Computed values

Within rev-vdW-DF2, vanadium on W's site in free-standing monolayer WS2 (2H) under 2% biaxial compression (remark: a lower bound, as the guest's own compounds aren't counted; not checked against measurements) is found to have a formation energy of the neutral defect under W-rich conditions, with μ_V referenced to bcc V of 0.01 eV and a formation energy of the neutral defect under S-rich conditions, with μ_V referenced to bcc V of -2.44 eV.

an interstitial W atom inside a free-standing 2H-WSe2 monolayer at −2% biaxial strain was studied in r²SCAN+rVV10 (remark: the same atoms are lower as another defect; not checked against measurements), where its formation enthalpy of the neutral defect with respect to bcc W equals 6.73 eV, its neutral-state formation energy at the W-rich chemical potential limit equals 6.73 eV and its neutral-state formation energy at the Se-rich chemical potential limit equals 8.31 eV.

Within HSE06, substitutional C on the Sn site in freestanding 1T-SnS2 monolayer (remark: a lower bound, as the guest's own compounds aren't counted; not checked against measurements) is found to have a ΔHf of the neutral defect, Sn-rich, C referenced to graphite of 4.59 eV and a ΔHf of the neutral defect, S-rich, C referenced to graphite of 3.24 eV.

Se_i (within the layer) in free-standing single-layer GaSe was studied in r²SCAN+rVV10 (remark: not checked against measurements), where its energy of formation when neutral, from solid selenium equals 0.68 eV, its neutral-state formation energy at the Ga-rich chemical potential limit equals 1.94 eV and its neutral-state formation energy at the Se-rich chemical potential limit equals 0.68 eV.

Within r²SCAN+rVV10, a vacancy of Mo beside an adatom of H in free-standing monolayer 2H-MoSe2 (remark: a lower bound, as the guest's own compounds aren't counted; not checked against measurements) is found to have an E_form of the neutral defect, Mo-rich, H reference: H2 gas of 5.78 eV and an E_form of the neutral defect, Se-rich, H reference: H2 gas of 3.74 eV.

substitutional defect Au_Mo in an unsupported 2H-MoS2 sheet one monolayer thick was studied in rev-vdW-DF2 (remark: not checked against measurements), where its energy to form the neutral defect, taking Au(fcc) and Mo(bcc) as reference states equals 6.92 eV.

substitutional defect As_Te in an unsupported 2H-MoTe2 sheet one monolayer thick was studied in r²SCAN+rVV10 (remark: a lower bound, as the guest's own compounds aren't counted; not checked against measurements), where its uncharged-defect formation energy (Mo-rich, μ_As from solid As) equals 0.59 eV and its uncharged-defect formation energy (Te-rich, μ_As from solid As) equals 0.92 eV.

free-standing GaTe monolayer with Ge at the Ga site was studied in HSE06 (remark: not checked against measurements), where its formation energy when neutral (from diamond-structure Ge and solid Ga) equals 1.66 eV.

substitutional Al on the Hf site in freestanding 1T-HfS2 monolayer was studied in rev-vdW-DF2 (remark: depends on the cell's size; a carrier spreads over the cell; a lower bound, as the guest's own compounds aren't counted; not checked against measurements), where its formation energy at q = 0 under hafnium-rich conditions with face-centered cubic aluminum as the Al source equals 3.05 eV and its formation energy at q = 0 under sulfur-rich conditions with face-centered cubic aluminum as the Al source equals -1.67 eV.

free-standing InSe monolayer with Mg at the In site was studied in HSE06 (remark: a lower bound, as the guest's own compounds aren't counted; not checked against measurements), where its zero-charge defect formation energy, indium-rich growth conditions, bulk hcp Mg as reference phase equals 0.00 eV and its zero-charge defect formation energy, selenium-rich growth conditions, bulk hcp Mg as reference phase equals -1.29 eV.

Within r²SCAN+rVV10, substitutional P on the Se site in freestanding 1T-PtSe2 monolayer (remark: not checked against measurements) is found to have a formation energy when neutral (from black P and solid Se) of 0.92 eV.

Within rev-vdW-DF2, Zn on B's site beside a vacancy of N in free-standing monolayer h-BN (remark: not checked against measurements) is found to have a formation energy when neutral (from hcp Zn, α-B and N2 gas) of 7.76 eV.

free-standing monolayer phosphorene with an Cu adatom was studied in HSE06 (remark: not checked against measurements), where its formation energy of the neutral defect relative to bulk fcc Cu equals 1.41 eV.

substitutional H on the Se site in freestanding 1T-ZrSe2 monolayer was studied in r²SCAN+rVV10 (remark: depends on the cell's size; a lower bound, as the guest's own compounds aren't counted; not checked against measurements), where its E_form of the neutral defect, Zr-rich, H reference: H2 gas equals -0.06 eV and its E_form of the neutral defect, Se-rich, H reference: H2 gas equals 2.18 eV.

substitutional Ga on the Ge site in a freestanding puckered GeSe monolayer was studied in rev-vdW-DF2 (remark: not checked against measurements), where its formation energy when neutral (from solid Ga and diamond-structure Ge) equals 0.10 eV.

substitutional defect N_Te in an unsupported 2H-WTe2 sheet one monolayer thick was studied in HSE06 (remark: not checked against measurements), where its E_f(q = 0), N2 gas and solid Te references equals 0.89 eV.

Within HSE06, S_ads on free-standing monolayer puckered GeS (remark: not checked against measurements) is found to have a formation energy of the neutral defect relative to α-S of 0.07 eV, a neutral-state formation energy at the Ge-rich chemical potential limit of 0.52 eV and a neutral-state formation energy at the S-rich chemical potential limit of 0.07 eV.